1. non-crystalline Si2N2O, one Kr atom, solute at rest in its lowest-energy site in one amorphous cell, centred 2.63 Å from the nearest atom of the solute-free host, minimum solute–host separation r(Kr–O) = 2.82 Å: r²SCAN+rVV10 (remark: a learned potential made the glass) highest harmonic frequency of the guest (host atoms fixed) 130 cm^-1, 2nd highest harmonic normal-mode frequency of the gas species with the glass network fixed 110 cm^-1, 3rd largest harmonic wavenumber of the guest species with the host immobilized 80 cm^-1
2. hydrogenated amorphous silicon carbide (SiC:H) with 42% H (modelled as Si40C44H60), one Xe atom, at one cell's lowest site, centred 2.2 Å from the nearest atom of the undisturbed glass, closest contact Xe to H 2.53 Å, at rest: r²SCAN+rVV10 (remark: the glass is a bond-switching model) highest harmonic frequency of the guest (host atoms fixed) 130 cm^-1, 2nd highest harmonic normal-mode frequency of the gas species with the glass network fixed 80 cm^-1, 3rd largest harmonic wavenumber of the guest species with the host immobilized 70 cm^-1
3. compacted SiO2 glass, one HF molecule, at the TS, bottleneck of one cell, ring = 6 Si + 6 O, d(bottleneck center–nearest atom) = 1.8 Å in the unperturbed host, guest–host d_min = 1.38 Å for H···O: r²SCAN+rVV10 (remark: the glass is a bond-switching model) highest harmonic frequency of the guest (host atoms fixed) 3040 cm^-1, 2nd highest harmonic normal-mode frequency of the gas species with the glass network fixed 1130 cm^-1, 3rd largest harmonic wavenumber of the guest species with the host immobilized 740 cm^-1, 4th highest harmonic frequency from the guest-only partial Hessian 450 cm^-1, 5th highest harmonic frequency from the guest-only partial Hessian 340 cm^-1
4. Si27C18O45H54 model of organosilicate glass (SiCOH) with a methyl-to-silicon ratio of 2:3, one NH3 molecule, at the transition state in the bottleneck of one cell, centered 1.89 Å from the nearest atom of the unperturbed glass, shortest contact H···H 1.87 Å: r²SCAN+rVV10 (remark: the glass is a bond-switching model; a lower path may be missing) highest harmonic frequency of the guest (host atoms fixed) 3630 cm^-1, 2nd highest harmonic normal-mode frequency of the gas species with the glass network fixed 3570 cm^-1, 3rd largest harmonic wavenumber of the guest species with the host immobilized 3470 cm^-1, 4th highest harmonic frequency from the guest-only partial Hessian 1660 cm^-1, 5th highest harmonic frequency from the guest-only partial Hessian 1640 cm^-1, 6th highest harmonic frequency from the guest-only partial Hessian 1070 cm^-1